DFT results

We ran DFT-HSE06 on the complex formed by a H interstitial and a Be-for-Al substitution in aluminum nitride (spin magnetic moments of 1 and 0 μB in charge states -1 and -2, respectively) (remark: one charge is never the lowest (negative U); the pair isn't bound at some charges) and found that its offset ΔQ of the potential energy curve minima for charge states -1 and -2 is 1.47 amu^½ Å and its largest atomic displacement between the -1 and -2 charge states is 0.32 Å. When Sr on Hf's site next to a vacancy of O in monoclinic HfO2 in P21/c (on the O site with 3 Hf neighbours at a mean 2.08 Å, net spin 0 μB at charge +2 and 1 μB at charge +1, in a metastable form at charge +2) is calculated with DFT-r2SCAN (remark: may be a broken-symmetry spin state; one charge is never the lowest (negative U); one charge would lose its carrier to a band), the offset ΔQ of the potential energy curve minima for charge states +2 and +1 is 3.20 amu^½ Å and the largest atomic displacement between the +2 and +1 charge states is 0.27 Å. We ran DFT-HSE06 on the complex formed by a vacancy on the O sublattice and a Ga-for-Al substitution in sapphire (alumina) (spin magnetic moments of 1 and 0 μB in charge states +1 and 0, respectively) (remark: one charge is never the lowest (negative U)) and found that its offset ΔQ of the potential energy curve minima for charge states +1 and 0 is 4.10 amu^½ Å and its largest atomic displacement between the +1 and 0 charge states is 0.47 Å. When Bi on Si's site next to Se on Si's site in diamond cubic Si in Fd-3m (net spin 0 μB at charge +1 and 1 μB at charge 0) is calculated with DFT-HSE06 (remark: it has rearranged away from the named sites), the offset ΔQ of the potential energy curve minima for charge states +1 and 0 is 0.88 amu^½ Å and the largest atomic displacement between the +1 and 0 charge states is 0.08 Å.